DFT results

compound, system, method, remark, nuclear quadrupole coupling constant C_Q of ⁶⁷Zn [MHz]
amorphous InGaZnO4, "Zn atom (bonded to 5 O; 3.62 Å from the defect) at an O vacancy (charge +2; the missing O was bonded to 3 In and 1 Ga; nearest metals In at 2.2 Å, Ga at 2.4 Å, In at 2.4 Å, In at 2.6 Å and Ga at 3.4 Å)", HSE06 on r2SCAN geometries, such values missed their lab check; a learned potential made the glass, 38.0